Simulation summary

CrSbS (space group P213) | DFT (r2SCAN) | Curie temperature T$_C$: 230 K | mean-field ordering temperature: 296 K | Curie–Weiss θ: 296 K | bandwidth of the spin-wave dispersion: 67 meV | spin-wave stiffness: 148 meV Å² | magnetic exchange stiffness (A$_{ex}$): 3.0 pJ/m